*CH3NC(CH3)NCH2 → *CH3NC(CH3)NCH + *H over Ir(111) was studied in RPBE//rev-vdW-DF2, where its activation energy from the adsorbed reactant equals 0.80 eV and its E_a,app (from the gas-phase reactant) equals -0.82 eV.

Ti(HI)NI2* → TiNI2* + HI* on N/Ti-terminated TiN(100) was studied in optB88-vdW//rev-vdW-DF2 (remark: the same calculation in rev-vdW-DF2 missed its lab check; a bond is so stretched that an adsorbate may be little more than its pieces), where its activation energy from the adsorbed reactant equals 0.21 eV.

Within r²SCAN+rVV10//rev-vdW-DF2, the reaction Ru(acac)(CO)2* → Ru(CO)2* + acac* on Ru(0001) (acac: acetylacetonate) (remark: the same calculation in rev-vdW-DF2 missed its lab check) is found to have an activation energy from the adsorbed reactant of 0.85 eV.

*CH3CHO → *CH3CO + *H over Mo(110) was studied in rev-vdW-DF2 (remark: this method missed its lab check), where its activation energy from the adsorbed reactant equals 0.30 eV and its E_a,app (from the gas-phase reactant) equals -1.83 eV.

the reaction CH2NH* → CH2* + NH* on Hf/N-terminated HfN(100) was studied in rev-vdW-DF2 (remark: this method missed its lab check; the program warned about an electronic state), where its activation energy from the adsorbed reactant equals 1.33 eV and its E_a,app (from the gas-phase reactant) equals -0.65 eV.

Within RPBE//rev-vdW-DF2, the TaN(10-11) surface reaction CH3C(CH2)CH2* → CH3C(CH)CH2* + H* (ε phase, N-terminated slab) is found to have an activation energy from the adsorbed reactant of 0.71 eV.

CH2NH2* → CH2* + NH2* on Ni/Si-terminated NiSi(111) was studied in RPBE//rev-vdW-DF2, where its activation energy from the adsorbed reactant equals 1.12 eV.

Within RPBE//rev-vdW-DF2, the reaction CH2C(CH2)NCHC* → CH2C(CH2)N* + CHC* on Si-terminated NiSi2(111) is found to have an activation energy from the adsorbed reactant of 1.43 eV.

Within optB88-vdW//rev-vdW-DF2, the reaction Al(N(CH3)2)2(iPr-amd)* → Al(N(CH3)2)2* + iPr-amd* on Al-terminated θ-CuAl2(001) (iPr-amd: N,N'-diisopropylacetamidinate) (remark: the same calculation in rev-vdW-DF2 missed its lab check; the surface itself rearranges; a much lower path may exist; DFT didn't follow the whole path) is found to have an activation energy from the adsorbed reactant of 2.16 eV and an E_a,app (from the gas-phase reactant) of -0.19 eV.

Within RPBE//rev-vdW-DF2, the reaction CCN* → CN* + C* on Si-terminated MnP-type RhSi(011) (axes b < a < c) is found to have an activation energy from the adsorbed reactant of 1.93 eV.

Within optB88-vdW//rev-vdW-DF2, the dissociation of adsorbed SiClI into adsorbed SiCl and adsorbed I on the Si-terminated (021) surface of C49-TiSi2 (indexed with a < c < b) (remark: the same calculation in rev-vdW-DF2 missed its lab check; the saddle is mainly another motion than the bond's breaking) is found to have an activation energy from the adsorbed reactant of 0.25 eV.

the CHCHCH* fragmentation step giving C2H2* + CH* on an Ni(111) slab was studied in r²SCAN+rVV10//rev-vdW-DF2 (remark: the same calculation in rev-vdW-DF2 missed its lab check; the saddle has no imaginary mode on a rigid slab; the barrier may be too low, as DFT didn't follow the whole path), where its activation energy from the adsorbed reactant equals 0.81 eV.

Within RPBE//rev-vdW-DF2, Ta–Br bond cleavage in adsorbed TaBr, leaving Ta* and Br*, on TaSi2(10-12) with Si termination is found to have an activation energy from the adsorbed reactant of 1.61 eV.

Within rev-vdW-DF2, the dissociation AlH(acac)* → AlH* + acac* on the Al/Rh-terminated RhAl(110) surface (acac: acetylacetonate) (remark: this method missed its lab check; the saddle has no imaginary mode on a rigid slab; DFT didn't follow the whole path) is found to have an activation energy from the adsorbed reactant of 1.97 eV.

the splitting of surface-bound BH into adsorbed boron and hydrogen atoms on Co(0001) was studied in optB88-vdW//rev-vdW-DF2 (remark: the same calculation in rev-vdW-DF2 missed its lab check), where its activation energy from the adsorbed reactant equals 0.74 eV.

the reaction Ru(CO)* → Ru* + CO* on Ru/Si-terminated CsCl-type RuSi(110) was studied in r²SCAN+rVV10//rev-vdW-DF2 (remark: the same calculation in rev-vdW-DF2 missed its lab check), where its activation energy from the adsorbed reactant equals 0.52 eV.